Simulation summary

Formula; Case; Method; ¹⁷O principal hyperfine coupling constant (smallest in magnitude) [MHz]; ¹⁷O principal hyperfine coupling constant (middle by magnitude) [MHz]; Largest-magnitude principal value of the ¹⁷O hyperfine tensor [MHz]; Core contribution to the ¹⁷O Fermi contact term [MHz]
baddeleyite (zirconium oxide); Hf_Zr–Si_Zr complex, charge -1, spin 1/2, about C1 symmetry, nucleus: O with 1 Si at 1.66 Å, 1 Hf at 2.12 Å and 1 Zr at 2.22 Å, 1.66 Å from the atom with the most spin; DFT-HSE06; -53.5; -55.0; -80.6; 5.55
monoclinic hafnium dioxide; Ba_Hf–Nb_Hf complex, charge -2, spin 1/2, about C1 symmetry, nucleus: O with 1 Nb at 2.06 Å and 2 Hf at 2.07 to 2.13 Å, 2.06 Å from the atom with the most spin; DFT-HSE06; -4.46; 6.21; 7.77; 1.36